| Compound | System | Theory | Remark | Largest Ea from a path minimum [eV] |
|---|---|---|---|---|
| amorphous Al2O3 with 7.2×10¹⁴ OH/cm² | reaction CHO2* + H* → H2 + CO2* at a full inhibitor layer of HCOOH (bound by HCOOH + OH* → CHO2* + H2O; 4.5 per nm²), 1.11 nm² cell | optB88-vdW//r2SCAN+rVV10 | r2SCAN+rVV10 missed its lab check on layers' densities and losses; one patch of a glass that a learned potential made; the slab has a lower form | 1.94 |